* Ge2Ta2O9 (C2/c, no. 15): r²SCAN density 7.83 g/cm³, energy above competing phases 48 meV/atom, cohesive energy 6.24 eV/atom
* Ba5Ta4O15 (C2/m, no. 12): HSE06 density 7.77 g/cm³, energy above competing phases 37 meV/atom
* ZrGa (Cmcm, no. 63): r²SCAN density 6.94 g/cm³, energy above competing phases -53 meV/atom, cohesive energy 4.98 eV/atom, states at Fermi level 0.54 per eV per atom
* Bi2Ge3Se6 (C2/m): r2SCAN+D4 density 6.31 g/cm³, energy above competing phases 50 meV/atom